Simulation summary

additional Cl atom in a-W$_{36}$Si$_{14}$N$_{50}$, energetically preferred site at half saturation, equilibrated with an ideal Cl$_2$ gas reservoir, averaged over cells
functional: RPBE on rescaled r2SCAN geometries
remark: not checked against measurements; a cell of the glass isn't fully settled; a site's energy may be too low, if the glass itself settled; a most stable site has a host atom moved to another place, and a lower one may have been missed; a learned potential made the glass
log10 of the gas pressure in bar (25 °C): -6.9
log10 of the gas pressure in bar (100 °C): -3.7
log10 of the gas pressure in bar (400 °C): 1.9

wurtzite aluminum nitride (space group #186), calcium–calcium defect pair ($\mathrm{Ca_{Al}}$–$\mathrm{Ca_{Al}}$), charge 0, spin 1, about C1 symmetry, nucleus: N with 2 Al at 1.84 to 1.85 Å and 2 Ca at 2.21 to 2.27 Å, with the most spin
functional: r2SCAN on HSE06 geometries
remark: in a test radical the isotropic part was over 25% off the all-electron value
isotropic ¹⁴N hyperfine coupling a: 19.5 MHz
axial ¹⁴N hyperfine coupling b (A∥ = a + 2b): 17.3 MHz

SiHI2 adsorbed on Si-terminated tetragonal MoSi2(112) precovered with 1.8 C6H6 per nm², 1.65 nm² cell
functional: optB88-vdW//rev-vdW-DF2
remark: the same calculation in rev-vdW-DF2 missed its lab check on clean surfaces
formation energy (against HI(g), SiH4(g) and H2(g)): -2.74 eV

rhombohedral perovskite lanthanum aluminate, silicon–nitrogen defect pair ($\mathrm{Si_{Al}}$–$\mathrm{N_{O}}$), charge 0, atom: Al with 5 O at 1.91 to 1.94 Å and 1 N at 1.95 Å, 2.0 Å from the defect
functional: HSE06 ΔSCF on r2SCAN geometries
remark: such values missed their lab check, which had only other elements
core-level Al 2p binding-energy shift (relative to the perfect crystal): -0.24 eV

HCOOH(ads) → CHOH(ads) + O(ads) on Ir(111) at a CH$_2$CHCH$_2$ precoverage of 2.9 nm⁻², lateral cell area: 1.03 nm²
functional: RPBE//rev-vdW-DF2
remark: any barrier to entering the layer is left out
energy of the transition state relative to the gas-phase reactant: 1.65 eV

a free-standing (-111) film of 6 cation layers cut from monoclinic (P21/c) HfO2, 2×1 cell, bare, doped with 2 Y for Hf and 1 O vacancy per 87 Å² cell, dopants in the outermost cation layer
functional: one-shot HSE06 on r2SCAN+rVV10 orbitals and geometries
remark: not checked against measurements
solution energy (taking up bixbyite Y2O3 and giving off monoclinic HfO2): -0.419 eV per Y

aqueous conversion of [Pb(C2H3N3)2(H2O)3]²⁺ (roughly square pyramidal, singlet, ligand bound by 2 ring N, protonated at ring N ×2) to [Pb(C2H3N3)2(H2O)]²⁺ (trigonal pyramidal, singlet, ligand bound by 2 ring N, protonated at ring N ×2), balanced by liquid water; ligand, in any protonation state: 1,2,4-triazole
functional: PBE0-D3(BJ)/SMD//B3LYP-D4 with no outer waters
remark: not checked against measurements
standard Gibbs energy change at 25 °C: -5.8 kJ/mol

beta-Ga2O3 (space group C2/m), F on O's site next to Li on Ga's site, charge 0, spin 1/2, on the Ga site with 4 O at a mean 1.84 Å and the O site with 3 Ga at a mean 1.91 Å, about C1 symmetry, nucleus: Ga with 4 O at 1.82 to 1.89 Å, 1.89 Å from the atom with the most spin
functional: DD-PBE0 on HSE06 geometries
remark: the sign means little, as η is near 1
quadrupole coupling eQVzz/h of ⁶⁹Ga: -24.2 MHz